Simulation summary

bond-breaking step MoCl5* → MoCl4* + Cl* on aluminum-precovered molybdenum (321), 5.4 Al nm⁻², simulation cell of 1.11 nm² in the surface plane; r2SCAN+rVV10//rev-vdW-DF2 (remark: the same calculation in rev-vdW-DF2 missed its lab check on clean surfaces' barriers; the top lies below the separated reactants or products); energy of the activated complex relative to the reactant in the gas phase -5.23 eV
the reaction RuO4* → RuO3* + O* on Ru(10-15) precovered with 14.8 H per nm², 1.35 nm² cell; rev-vdW-DF2 (remark: this method missed its lab check on clean surfaces' barriers; the layer has a lower arrangement that the search missed; further bonds break past the saddle); energy of the activated complex relative to the reactant in the gas phase -4.22 eV; change in apparent activation energy relative to the clean surface, both measured from the gas phase 2.24 eV
reaction Rh(acac)(cod)* → Rh(CH3C(O)CHC(CH2)O)(cod)* + H* on Rh(211) precovered with 7.9 O per nm², 1.78 nm² cell, acac: acetylacetonate, cod: 1,5-cyclooctadiene; RPBE//rev-vdW-DF2; energy of the activated complex relative to the reactant in the gas phase 2.08 eV